First-principles data

At the TM level, the (0001) face of Pt-Au compound PtAu2 [P-3m1] (thickness t = 14.1 Å) shows a N(E) within ~0.2 eV of E_F of 0.437 states/eV per atom.
According to AM05, the (100) surface of Co5Cu2 [Immm] (6.2 Å film) has a N(E) within ~0.2 eV of E_F of 1.172 states/eV per atom and a maximum local spin moment of 1.869 μB.